| compound | symmetry | system | method | result |
|---|---|---|---|---|
| SnGe2SiO8 | C2/m | - | HSE06 hybrid DFT | calculated minimum direct band gap 3.895 eV |
| Hf2Sn | I4/mcm | on the lattice of Hf2Ge | DFT (PBEsol) | electrical resistivity at 300 K 19 uOhm cm |
| SrMgPCl | P3m1 | - | PET-OMAD-S+D3(BJ) (machine-learned potential) | elastic stiffness coefficient c$_{44}$ 13.74 GPa; Poisson's ratio (Voigt–Reuss–Hill average) 0.308; speed of sound (longitudinal, polycrystalline) 5.115 km s⁻¹; polycrystalline shear wave velocity 2.692 km s⁻¹; Debye temperature from elastic constants 305.8 K |
| Fe$_{3}$Mn | Pm$\bar{3}$m, cubic | - | OFR2 | electronic DOS in a window of about ±0.2 eV centered on the Fermi energy 0.843 states/eV per atom; mean carrier speed at the Fermi energy 3.036 10⁵ m/s; spin polarization near E$_{F}$ -39.67 %; maximum local spin moment 3.362 μB |